Simulation summary

- cubic Y2O3 (Ia-3), interstitial Cl: DFT (r2SCAN) (remark: the guest may have taken a host atom's site) d_NN(Cl–Y) at q = +1 2.53 Å